{"formula": "monoclinic Pb2UO5", "sg": "P21/c", "xc": "r²SCAN+rVV10", "ρ [g/cm3]": 9.22, "decomposition energy (negative if stable) [meV/atom]": 15, "crystal binding energy relative to isolated atoms [eV/atom]": 5.64}
{"formula": "cubic SrMn7O12", "xc": "r2SCAN", "ρ [g/cm3]": 5.45, "decomposition energy (negative if stable) [meV/atom]": -13, "crystal binding energy relative to isolated atoms [eV/atom]": 5.15, "total density of states (TDOS) at E_F [per eV per atom]": 0.13}
{"formula": "tetragonal Zr5Te4", "sg": "I4/m", "xc": "r2SCAN", "ρ [g/cm3]": 7.01, "decomposition energy (negative if stable) [meV/atom]": -21, "crystal binding energy relative to isolated atoms [eV/atom]": 5.13, "total density of states (TDOS) at E_F [per eV per atom]": 0.62}
{"formula": "monoclinic Ca3MoO6", "sg": "P21/c", "xc": "r2SCAN", "ρ [g/cm3]": 4.06, "decomposition energy (negative if stable) [meV/atom]": 8, "crystal binding energy relative to isolated atoms [eV/atom]": 5.82}
{"formula": "orthorhombic Nd2Ni2Rh", "sg": "Cmce", "xc": "r2SCAN", "ρ [g/cm3]": 8.86, "decomposition energy (negative if stable) [meV/atom]": 17, "total density of states (TDOS) at E_F [per eV per atom]": 0.58}
{"formula": "orthorhombic Ag20Au15Ga", "sg": "Pmm2", "xc": "r2SCAN", "ρ [g/cm3]": 13.79, "decomposition energy (negative if stable) [meV/atom]": 20, "crystal binding energy relative to isolated atoms [eV/atom]": 3.16, "total density of states (TDOS) at E_F [per eV per atom]": 0.28}
{"formula": "monoclinic CaVF5", "sg": "C2/c", "xc": "r2SCAN", "ρ [g/cm3]": 3.05, "decomposition energy (negative if stable) [meV/atom]": 0, "crystal binding energy relative to isolated atoms [eV/atom]": 5.29}
{"formula": "U8PtSb8Te7", "sg": "I4mm", "xc": "r²SCAN+rVV10", "ρ [g/cm3]": 9.71, "decomposition energy (negative if stable) [meV/atom]": 82, "crystal binding energy relative to isolated atoms [eV/atom]": 4.76, "total density of states (TDOS) at E_F [per eV per atom]": 0.64}